orthorhombic TiNbB$_{2}$ in No. 31, (100) surface plane, 6.2 Å thick film | DFT (PBE) | density of states within about 0.2 eV of the Fermi level 0.593 states/eV per atom
monoclinic In$_{2}$AlGa$_{5}$As$_{8}$ in No. 8 | DFT (r2SCAN) | formation energy -0.44 eV/atom